| Formula | Space group | System | Theory | Calculated band gap [eV] |
|---|---|---|---|---|
| K2NaRhF6 (potassium sodium rhodium fluoride) | Fm-3m | (110) surface plane, slab thickness = 11.8 Å | r²SCAN+SOC | 2.2 |